{"compound": "gaseous InClI", "system": "name: chloroiodoindium", "method": "ωB97M-V//ωB97X-D3(BJ)", "In 5s character of the orbital vacated on vertical ionization [%]": 37, "I 5p character of the orbital vacated on vertical ionization [%]": 27, "In 5p character of the orbital vacated on vertical ionization [%]": 16, "Cl 3p character of the orbital vacated on vertical ionization [%]": 15, "contribution from outside the free atoms' occupied shells to the orbital emptied by vertical ionisation [%]": 5, "rms radius of the hole orbital for vertical ionization [Å]": 2.2}
{"compound": "gaseous InClBr", "system": "name: bromochloroindium", "method": "ωB97M-V//ωB97X-D3(BJ)", "In 5s character of the orbital vacated on vertical ionization [%]": 41, "Br 4p character of the orbital vacated on vertical ionization [%]": 22, "Cl 3p character of the orbital vacated on vertical ionization [%]": 16, "In 5p character of the orbital vacated on vertical ionization [%]": 16, "contribution from outside the free atoms' occupied shells to the orbital emptied by vertical ionisation [%]": 6, "rms radius of the hole orbital for vertical ionization [Å]": 2.1}